Computed values

Calculations on tetragonal ScRh2PtB (P4/mmm) with DFT-r2SCAN yield a volume-normalized absorption cross section of a small nanosphere in water (400–700 nm) of 10 μm²/μm³ and a volume-normalized absorption cross section of a small nanosphere in water (700–1350 nm) of 2.4 μm²/μm³.
Calculations on Y3Ag4Sn2Si2 (Immm) with DFT-r2SCAN yield an imaginary dielectric function ε_2 (interband only) at 3 eV of 16 and an imaginary dielectric function ε_2 (interband only) at 5 eV of 7.2.